DFT results

Formula	Case	Theory	Remark	Lost infrared intensity, normalised to one cell and quoted for a single line of matching height [km/mol]
α-cristobalite SiO$_2$(101) with a single-silanol density of 4.9 nm⁻²	loss peak (mostly the O-H stretch of weakly hydrogen-bonded OH bonded to Si; the lower in wavenumber of 2 such) in the infrared difference spectrum (after less before, reacting groups only, field normal to the surface, 20 cm-1 line width) of the step O-H* + RuCpEt(CO)2 → O-Ru(C5H5)(CO)2* + C2H6, 1.6 nm² supercell	r²SCAN+rVV10	not checked against measurements; the product may have lower forms	71
β-Si3N4(0001) with 6.0 NH2 and 6.0 NH per nm²	loss peak (mostly the N-H stretch of weakly hydrogen-bonded NH bonded to two Si) in the infrared difference spectrum (after less before, reacting groups only, field normal to the surface, 20 cm-1 line width) of the step Ru(chd)(CO)3 → Ru(chd)(CO)2* + CO (chd = 1,3-cyclohexadiene), 1.5 nm² cell	r²SCAN+rVV10	not checked against measurements; the product may have lower forms	12
bare molybdenum (110) substrate	loss peak (mostly the umbrella of CH3 bonded to O) in the infrared difference spectrum (after less before, reacting groups only, field normal to the surface, 20 cm-1 line width) of the step OMe* + H* → MeOH (earlier: MeOH dissociates at a bond to H), 1.1 nm² supercell	r²SCAN+rVV10	not checked against measurements; the product may have lower forms	3.5